Calculated properties

At the r²SCAN+rVV10 level, hexagonal TlCu(CO3)(OH) in P63/m shows a H–O nearest-neighbor distance of 0.96 angstrom, a C–O nearest-neighbor distance of 1.27 angstrom, a Cu–O nearest-neighbor distance of 1.92 angstrom and a Tl–O nearest-neighbor distance of 2.56 angstrom.

At the r²SCAN+rVV10 level, triclinic C6H12N2O5S in P-1 shows a H–O nearest-neighbor distance of 0.97 angstrom, a H–N nearest-neighbor distance of 1.04 angstrom, a C–H nearest-neighbor distance of 1.08 angstrom, a C–N nearest-neighbor distance of 1.34 angstrom and an O–S nearest-neighbor distance of 1.48 angstrom.

According to DFT (r2SCAN), MnCu3Au2 in Fddd has a shortest Cu–Cu bond length of 2.59 angstrom, a Cu–Au nearest-neighbor distance of 2.68 angstrom and a Mn–Cu nearest-neighbor distance of 2.68 angstrom.

At the DFT (r2SCAN) level, Mg3Pd4In2 in P-3m1 shows a Mg–Pd nearest-neighbor distance of 2.72 angstrom and a Pd–In nearest-neighbor distance of 2.76 angstrom.

According to r²SCAN+rVV10, LiNb2Se4 in P-3m1 has a Nb–Se nearest-neighbor distance of 2.59 angstrom and a Li–Se nearest-neighbor distance of 2.65 angstrom.

According to r²SCAN+rVV10, C19H16FN3O in P-1 has a C–H nearest-neighbor distance of 1.08 angstrom, a C–O nearest-neighbor distance of 1.24 angstrom, a shortest N–N bond length of 1.29 angstrom, a C–F nearest-neighbor distance of 1.34 angstrom, a shortest C–C bond length of 1.35 angstrom and a C–N nearest-neighbor distance of 1.35 angstrom.

According to r²SCAN+rVV10, Na6MnTe4 in P63mc has a Mn–Te nearest-neighbor distance of 2.71 angstrom and a Na–Te nearest-neighbor distance of 3.03 angstrom.

According to DFT (r2SCAN), SrIn2As2O7 in R32 has an As–O nearest-neighbor distance of 1.78 angstrom, an In–O nearest-neighbor distance of 1.96 angstrom and a Sr–O nearest-neighbor distance of 2.58 angstrom.